First-principles data

[r2SCAN] amorphous In-Ga-Zn oxide (In:Ga:Zn = 2:1:2), O atom (bonded to 2 In, 1 Ga and 1 Zn; 2.88 Å from the defect) at interstitial H (charge +1; as a hydroxyl; nearest metals In at 2.5 Å, In at 2.5 Å, In at 2.7 Å, Zn at 3.0 Å and In at 3.3 Å) (remark: such values missed their lab check; a learned potential made the glass): ¹⁷O C_Q = -2.62 MHz, electric-field-gradient (EFG) asymmetry η = 0.72
[HSE06 on r2SCAN geometries] InGaZnO4 quenched into the amorphous state at 270 K ps⁻¹, O atom (bonded to 1 Ga and 2 Zn; 3.74 Å from the defect) at interstitial H (charge -1; as a hydroxyl; nearest metals Zn at 2.3 Å, Zn at 2.4 Å, In at 3.0 Å, Ga at 3.0 Å and In at 3.0 Å) (remark: such values missed their lab check; a learned potential made the glass; metals trap two of the electrons, and in HSE06 such forms are almost never as stable as charge +1): ¹⁷O C_Q = 5.44 MHz
[LAK on r2SCAN geometries] amorphous In-Ga oxide (In:Ga = 1:2), O atom (bonded to 1 In and 2 Ga; 2.74 Å from the defect) at an O vacancy holding two H (charge 0; as two H on metals; the missing O was bonded to 2 Ga; nearest metals Ga at 1.7 Å, Ga at 1.9 Å, Ga at 2.6 Å, In at 3.4 Å and In at 3.5 Å) (remark: such values missed their lab check; a learned potential made the glass; includes a lasting rearrangement of the glass): ¹⁷O C_Q = 5.13 MHz
[HSE06 on r2SCAN geometries] In-Ga-Zn oxide (amorphous, 1:2:1 metal atomic ratio), O atom (bonded to 2 In and 1 Ga; 3.80 Å from the defect) at an O vacancy with one H 3.9 Å away (charge -1; as H on metal; the missing O was bonded to 1 In, 2 Ga and 1 Zn; the metals nearest to the vacant site are Ga at 1.8 Å, In at 2.0 Å, In at 2.2 Å, Zn at 2.5 Å and In at 3.2 Å) (remark: such values missed their lab check; a learned potential made the glass; the structure isn't a minimum in HSE06; metals trap two of the electrons, and in HSE06 such forms are almost never as stable as charge +1): ¹⁷O C_Q = 4.41 MHz